{"compound": "hexagonal SiC", "space_group": "P63mc", "system": "aluminum substituting for carbon at a (0001) quadruple Shockley-type stacking fault, (4,4) in Zhdanov notation,, 4H polytype, Zhdanov notation read towards the Si face, charge state -1", "method": "r2SCAN (VASP)", "Bader charge of Al (on the site nearest the fault plane) [e]": 1.9, "shortest Al-Si distance (on the site nearest the fault plane) [Å]": 2.175, "displacement of Al off its site (on the site nearest the fault plane) [Å]": 0.01, "Bader charge of Al (far from the fault) [e]": 1.9, "shortest Al-Si distance (far from the fault) [Å]": 2.175, "displacement of Al off its site (far from the fault) [Å]": 0.01}
{"compound": "product complex of the gas-phase ligand exchange Pt(MeCp)(CH3)3 + AlH3 → PtH(CH3)3 + AlH2(MeCp)", "system": "spin multiplicity 1", "method": "r2SCAN-D4//ωB97X-D3(BJ)", "remark": "not checked against measurements", "enthalpy at 298 K relative to the separated reactants [kJ/mol]": -155.6}
{"compound": "the gas-phase dissociative electron attachment e⁻ + Ga(vinyl)3 → Ga(vinyl)2 + C2H3⁻", "method": "ωB97M-V//ωB97X-D3(BJ)", "remark": "not checked against measurements", "thermochemical threshold energy at 0 K [eV]": 2.95}
{"compound": "dried amorphous SiO2, with strained, exposed Si and 1.4 free OH per nm²", "system": "C atom (in C5H5; bonded to H and 2 C; one of 4 alike) of reacted MgCp2 (split into C5H5Mg (on O) and C5H5 (on Si)), coverage 0.69 per nm²", "method": "r2SCAN ΔSCF on r2SCAN+rVV10 geometries", "remark": "not checked against measurements; one small patch, and a learned potential made the glass; the surface is metastable, as it has a lower form; other products may be lower", "core-level C 1s binding-energy shift (relative to C bonded to H, 2 C and Mg in gaseous MgCp2) [eV]": 0.11, "initial-state part of the C 1s shift (relative to C bonded to H, 2 C and Mg in gaseous MgCp2) [eV]": 0.74, "final-state (screening) part of the C 1s shift (relative to C bonded to H, 2 C and Mg in gaseous MgCp2) [eV]": -0.63}
{"compound": "the reaction Al(CH3)3I* + TiI3* → Al(CH3)2I* + Ti(CH3)I3* on Al-terminated Al3Ti(110)", "method": "optB88-vdW//rev-vdW-DF2", "remark": "the same calculation in rev-vdW-DF2 missed its lab check; only an estimate, as no saddle converged", "activation barrier from the separately adsorbed reactants [eV]": 0.48}
{"compound": "the aqueous cleavage of the Si-C bond of SiF3-CH3 (a cluster model of a low-k organosilicate) by acid hydrolysis with H3O⁺", "system": "6 further explicit waters, etchant at 1 mol/L, associative path", "method": "ωB97M-V/C-PCM//B3LYP-D4", "remark": "this method missed its lab check; probably too high, as the hydronium must stay beside the bond", "Gibbs energy of the reactant complex relative to the separated reactants (25 °C) [kJ/mol]": 36.9, "Gibbs energy of the first transition state relative to the separated reactants (Si-O forms and H transfer, 25 °C) [kJ/mol]": 73.6, "Gibbs energy of the intermediate relative to the separated reactants (adduct, 25 °C) [kJ/mol]": 76.5, "Gibbs energy of the second transition state relative to the separated reactants (Si-C breaks and H transfer, 25 °C) [kJ/mol]": 169.2, "Gibbs energy of the product complex relative to the separated reactants (25 °C) [kJ/mol]": -47.3}
{"compound": "gas-phase dissociative electron attachment e⁻ + GaMe2F → GaMeF⁻ + CH3", "method": "r2SCAN-D4//ωB97X-D3(BJ)", "remark": "not checked against measurements", "thermochemical threshold energy at 0 K [eV]": 1.43}
{"compound": "zinc blende GaN co-doped with 16.7% Mg and 16.7% Zr on the cation sites", "system": "zero stress, one Ga32Mg8Zr8N48 special quasirandom structure (SQS)", "method": "r2SCAN+rVV10", "volume per cation site [Å³]": 24.43}
{"compound": "cubic ZrN", "system": "Ru_{Zr}", "method": "GGA-PBEsol", "remark": "not checked against measurements", "relaxation volume [Å³]": -4.1, "slope of the formation energy with tensile biaxial strain in the (001) plane [meV/%]": 110, "slope of the formation energy with tensile strain under uniaxial stress along [100] [meV/%]": 46}
{"compound": "gaseous CrI", "system": "name: chromium monoiodide", "method": "ωB97M-V//ωB97X-D3(BJ)", "remark": "not checked against measurements; a ground state's spin is unsure", "adiabatic electron affinity [eV]": 1.28}
{"compound": "W in place of one Nb atom 0.7 Å below the Si-terminated NbSi2(10-12) surface", "method": "rev-vdW-DF2", "remark": "this method missed its lab check on pure metals", "substitution energy (W taken from solid W, Nb returned to solid Nb) [eV]": 0.60, "segregation energy (from the like site 4.1 Å deep, negative if this site is favored) [eV]": -0.15}
{"compound": "aqueous conversion of [Sn(C2H8N2)(H2O)2]²⁺ (distorted seesaw, singlet, ligand bound by 2 amine N) to [Sn(C2H9N2)(OH)(H2O)3]²⁺ (square pyramidal, singlet, ligand bound by 1 amine N, protonated at amine N)", "system": "balanced by liquid water; ligand, in any protonation state: ethylenediamine", "method": "LC-ωPBE-D3(BJ)/SMD//B3LYP-D4 with no outer waters", "remark": "not checked against measurements", "standard Gibbs energy change at 25 °C [kJ/mol]": 26.1}
{"compound": "2-atom Cu cluster on bare hexagonal La2O3(0001)", "system": "most favorable stacked or standing-up configuration", "method": "r2SCAN+rVV10", "shortest Cu-Cu distance within the cluster [Å]": 2.20, "shortest distance to a surface O atom [Å]": 1.85, "net Bader charge on the cluster [e]": -0.06, "net Hirshfeld spin moment on the cluster [μB]": 0.0, "adhesion energy against the free cluster frozen in this shape (positive if bound) [eV]": 1.91}
{"compound": "gas-phase reaction S(OiPr)2 → S(OiPr) + OiPr", "method": "r2SCAN-D4//PBE0-D3(BJ)", "remark": "not checked against measurements", "bond dissociation enthalpy at 298 K [kJ/mol]": 250.4}
{"compound": "2H-AlN", "system": "P_{i}, -1 charge state, 1 × 10²⁰ defects per cm³, at 300 K within the relaxation time approximation, excluding scattering by free carriers", "method": "PBEsol (partly with r2SCAN force constants) + T-matrix and Boltzmann transport", "remark": "the same calculation in r2SCAN missed its lab check on dopants that give free carriers; the defect's scattering is probably a little low", "phonon frequency (below which 50% of the heat is carried) [THz]": 6.2, "phonon mean free path (below which 50% of the heat is carried) [nm]": 43}
{"compound": "Sn-substitutional Be in freestanding ML 1T-SnS2", "method": "r2SCAN+rVV10", "remark": "the same atoms are lower as another defect; such values missed their lab check", "transition level above valence band (+2/+1) [eV]": 0.34, "transition level below conduction band (+2/+1) [eV]": 1.61, "transition level relative to the vacuum level (+2/+1) [eV]": -6.77, "transition level above valence band (+1/0) [eV]": 0.52, "transition level below conduction band (+1/0) [eV]": 1.43, "transition level relative to the vacuum level (+1/0) [eV]": -6.59}
{"compound": "gas-phase reaction HfCp2H2 → HfCp2H + H", "method": "r2SCAN-D4//PBE0-D3(BJ)", "remark": "not checked against measurements", "bond dissociation enthalpy at 298 K [kJ/mol]": 301.5}
{"compound": "additional zinc atom in the amorphous Al3O3N matrix", "system": "total cell charge 0, mean over cells of the lowest-energy site", "method": "DD-PBE0 on r2SCAN geometries", "remark": "not checked against measurements; a learned potential made the glass", "solution energy (against a free Zn atom) [eV]": 1.09}
{"compound": "amorphous Ga2O3", "system": "Ga atom (neighbours O at 1.92, 1.97, 1.97, 1.99 and 2.05 Å; H at 1.72 Å; nearest metal Ga at 2.69 Å; 1.72 Å from the defect) at interstitial H (charge -1; as H on metal; nearest metals Ga at 1.7 Å, Ga at 1.8 Å, Ga at 2.6 Å, Ga at 3.2 Å and Ga at 3.4 Å)", "method": "LAK on r2SCAN geometries", "remark": "such values missed their lab check; a learned potential made the glass; usually not the lowest form at this charge", "quadrupole coupling C_Q of ⁷¹Ga [MHz]": 6.8, "field-gradient asymmetry η": 0.70}
{"compound": "tetragonal GeO2", "system": "As_{Ge}, most favourable atomic arrangement for each defect charge", "method": "DD-r2SCAN", "remark": "not checked against measurements", "transition level above valence band (+1/-1) [eV]": 4.58, "pressure coefficient of the transition level's height above the valence band (+1/-1) [meV/GPa]": 36, "pressure coefficient of the transition level's depth below the conduction band (+1/-1) [meV/GPa]": 16}
{"compound": "Au(111) (clean surface)", "system": "ordered monolayer of the alkyne C20H38 (R-C≡CH → RCC* + ½ H2, R = octadecyl), surface density 5.49 molecules per nm², 2 in each cell", "method": "r2SCAN+rVV10 on rev-vdW-DF2 geometries", "remark": "this kind of calculation missed its lab check; such changes were mostly too negative; without the herringbone reconstruction", "change in work function on coating [eV]": -2.18}
{"compound": "vacuum-separated ZrO2 (010) slab containing 6 cation layers and constructed from the monoclinic structure (space group P21/c)", "system": "after adsorption of 3 H2O per 27 Å² on each of the two surfaces", "method": "r2SCAN on r2SCAN+rVV10 geometries", "remark": "the same calculation in r2SCAN+rVV10 missed its lab check", "surface energy (mean of both faces, relative to the crystal and free H2O at 0 K) [J/m²]": -0.55, "energy change from the bare film (per H2O taken up, negative if favorable) [eV]": -1.083}
{"compound": "H-saturated Si(100)-2×1 (two H per dimer, one on each Si)", "system": "band of the rock of CH3 bonded to Al (the highest in wavenumber of 3 such; one mode per cell) at the reacting site after the step Si-H* + AlMe3 → Si-AlMe2* + CH4, cell covering 1.2 square nanometres", "method": "r2SCAN+rVV10", "remark": "the product may have lower forms", "harmonic wavenumber [cm-1]": 729, "harmonic wavenumber with D in place of H [cm-1]": 605}
{"compound": "clean MgO(100)", "system": "surface O atom (bonded to 4 Mg, and to Zr of the adsorbate; 0.4 Å above the adsorbate-free surface's top heavy atom) beside intact adsorbed Zr(NEtMe)4, surface coverage 0.71 nm⁻²", "method": "r2SCAN+rVV10", "shortest bond length O-Mg [Å]": 2.15, "longest bond length O-Mg [Å]": 2.23, "bond length O-Zr (to the adsorbate) [Å]": 2.28}
{"compound": "MgAlSi", "space_group": "Pnma", "method": "r²SCAN", "remark": "not checked against measurements", "share of the Fermi surface area (open sheets) [%]": 92, "share of the Fermi surface area (closed hole pockets) [%]": 4, "share of the Fermi surface area (closed electron pockets) [%]": 4}
{"compound": "In2O3 (space group Ia-3) with 6.25% of the In atoms replaced by Tl (1.9×10²¹ cm⁻³)", "system": "ordered neutral dopants, site CN = 6 (O neighbors), undoped-host lattice (r2SCAN), site sym. 2, w/o SOC", "method": "HSE06 on r2SCAN geometries", "remark": "this method missed its lab check; another form is close in energy, and other methods may prefer it; other states lie between the host-like edges", "computed change in the band gap on doping (between the host-like band edges) [eV]": -0.151}
{"compound": "amorphous 3:1:2 indium-gallium-zinc oxide", "system": "O atom (bonded to 1 In and 3 Zn at 1.99 to 2.08 Å), quenched structure 6, no defects", "method": "HSE06 on r2SCAN geometries", "remark": "such values missed their lab check; a learned potential made the glass; the sign means little, as η is near 1", "quadrupole coupling C_Q of ¹⁷O [MHz]": 2.50}
{"compound": "monolayer NbOCl2 in the NbOI2 structure", "system": "under +2% biaxial strain, relaxed from a polar initial structure", "method": "GGA-PBEsol", "remark": "not checked against measurements", "computed band gap [eV]": 0.92}
{"compound": "cubic SrTiO3", "space_group": "Pm-3m", "system": "Na on Sr's site", "method": "DD-RSH-CAM", "remark": "this method missed its lab check", "highest stable charge [e]": 1, "lowest stable charge [e]": -1}
{"compound": "reaction Al(N(CH3)2)(Cp)* → Al(N(CH3)2)* + (Cp)* on Al-terminated Al3Ta(110)", "method": "harmonic transition-state theory on r2SCAN+rVV10//rev-vdW-DF2", "remark": "the same calculation in rev-vdW-DF2 missed its lab check on barriers", "log10 of the forward rate constant in s⁻¹ (200 °C)": -2.9, "log10 of the forward rate constant in s⁻¹ (300 °C)": -0.2, "log10 of the forward rate constant in s⁻¹ (400 °C)": 1.7, "log10 of the backward rate constant in s⁻¹ (300 °C, per site at unit coverages)": 6.5}
{"compound": "Sc substituting for Al at the Σ3 (112)[1-10] symmetric tilt grain boundary in L12 Al3Sc", "system": "solute coverage 1.22 atoms/nm²", "method": "PBEsol + Landauer transport", "remark": "the same calculation in r2SCAN missed its lab check on pure metals' clean boundaries; may not be converged", "specific resistance added to the clean boundary's [fΩ m²]": 0.050, "specific resistance [fΩ m²]": 1.79, "mean electron reflection probability [%]": 50.2, "Landauer conductance per area [×10¹⁵ S/m²]": 0.2810}
{"compound": "underdense amorphous InGaZnO4 of density 5.53 g/cm³", "system": "Zn atom (bonded to 5 O at 1.93 to 2.14 Å), quenched structure 6, no defects", "method": "r²SCAN", "remark": "such values missed their lab check; a learned potential made the glass", "quadrupole coupling C_Q of ⁶⁷Zn [MHz]": 17.2, "field-gradient asymmetry η": 0.67}